DFT results

At the r2SCAN+rVV10 level, a surface Ga atom (bonded to 3 O, and to C of the adsorbate; 1.0 Å below the adsorbate-free surface's top heavy atom) beside reacted GaMe3 (split into C2H6Ga (on O) and CH3 (on Ga)) on amorphous InGaZnO4 with 6.9 OH per nm² (coverage 0.86 per nm²) (remark: one small patch, and a learned potential made the glass; the surface is metastable, as it has a lower form; other products may be lower) shows a length of the shortest gallium–oxygen bond of 1.87 Å, a longest Ga–O bond length of 1.96 Å and an interatomic distance of the Ga-C bond (substrate to adsorbate) of 1.95 Å.